Simulation summary

In$_{5}$GaAs$_{6}$ (space group P31m) / PBEsol / formation enthalpy: -0.20 eV per atom
Zn$_{4}$TeSeCl$_{4}$ (space group C2/m) / r²SCAN+rVV10 / mean atomic volume: 22.1 Å³ per atom
TiWS$_{2}$Se$_{2}$ (space group P-3m1), at a pressure of 6 GPa / GFN1-xTB (tight binding) (remark: without LO-TO splitting) / highest phonon wavenumber at q = 0 (without LO–TO splitting): 410 cm^-1
Rb$_{2}$TeBr$_{4}$I$_{2}$ (space group I4/m) / HISS (remark: without LO-TO splitting) / highest phonon wavenumber at q = 0 (without LO–TO splitting): 179 cm^-1